First-principles data

Task: estimate the SCAN result for cubic Rb2PbZnF6 [Fm-3m] (fixed Rb2CdZnF6 cell).
Answer: calculated E_gap 4.32 eV

Q: What does M05-2X give for orthorhombic SnGeSi4 [Imm2] (pressurized to 1 GPa)?
A: The calculated E_gap is 2.63 eV.

Task: estimate the HISS result for tetragonal HfFePt2 [P4/mmm].
Answer: calculated E_gap 0.00 eV

Q: What does GGA-PBEsol give for orthorhombic Be4SO3 [Amm2]?
A: The calculated E_gap is 2.84 eV.